With PET-OMat-S (machine-learned potential), we obtain for a neutral Fe interstitial in FeI2 in P-3m1 (24-atom cell, I-rich) (remark: doubtful: it includes the strain energy of another functional's geometry) a defect formation energy of 2.02 eV.

Calculations on a neutral V_Ba center in Ba2SnTiO6 in Amm2, orthorhombic (30 atoms per supercell, pure elements as reference) with DFT-PBE (remark: doubtful) yield a defect formation energy of 8.67 eV.

Calculations on a neutral Ga vacancy (next to 1 Ga and 3 Te) in Ga2TeSe in P-6m2 (32-atom cell, from the pure elements) with vdW-DF-C09 (remark: doubtful: it includes the strain energy of another functional's geometry) yield a defect formation energy of 1.64 eV.

Calculations on a neutral Si_i center in R8 silicon (32 atoms per supercell, pure elements as reference) with CHGNet 0.3.0 (machine-learned potential) yield a defect formation energy of 0.71 eV.

Calculations on a neutral Ta_Hf center in Hf4TaC5 in I4/m, tetragonal (30 atoms per supercell, pure elements as reference) with MS2 (remark: doubtful: it includes the strain energy of another functional's geometry) yield a defect formation energy of 0.83 eV.

With DFT-PBEsol, we obtain for a neutral H_i center in InAlS3 in R3c, rhombohedral (30 atoms per supercell, pure elements as reference) (remark: doubtful: it includes the strain energy of another functional's geometry) a defect formation energy of 1.28 eV.

Calculations on a neutral V_Yb center in CrB-type YbSi (32-atom simulation cell, Yb-rich chemical potentials) with PET-OMat-S (machine-learned potential) yield a defect formation energy of 3.12 eV.

With DFT-PBEsol, we obtain for a neutral Ga_Y center in Ga3YN4 in P-43m, cubic (32 atoms per supercell, pure elements as reference) a defect formation energy of 0.94 eV.